| Crystal | Symmetry | Theory | Remark | Energy of formation [eV per atom] | expt. |
|---|---|---|---|---|---|
| HfTi2Fe3Ir3Ga3 | Imm2 | PET-OMat-S (machine-learned potential) | - | -0.60 | - |
| TiZrSe2Te2 | C2/m, monoclinic | optB88-vdW | - | -1.11 | - |
| GaAl2Sb3 | P3m1, trigonal | PET-OMat-S (machine-learned potential) | - | -0.14 | - |
| Zr2AuGa3 | R-3m | PBEsol | - | -0.59 | - |
| Hg2Zn3Se4Te | R3m | SOGGA | - | -0.36 | - |
| Ru4LiGaGe2 | P4/mmm, tetragonal | r2SCAN | doubtful | -0.24 | - |
| RbBaCl3 | P4/mbm, tetragonal | HSE06 | - | -2.41 | - |
| Ca5Pt4 | C2/m | MACE-MPA-0 (machine-learned potential) | - | -0.86 | - |
| ZnSiO3 | R32, rhombohedral | PBEsol+D3 | doubtful: it includes the strain energy of another functional's geometry | -2.19 | ZnSiO3 (phase not stated): formation enthalpy = -2.612 eV/atom (298 K) |
| Ca4Mn4P4CN3 | I4mm, tetragonal | r2SCAN | doubtful: it includes the strain energy of another functional's geometry | -0.82 | - |
| VMo2S4Te2 | P3m1, trigonal | rev-vdW-DF2 | - | -0.71 | - |
| InScN2 | P3m1 | r2SCAN+rVV10 | - | -1.07 | - |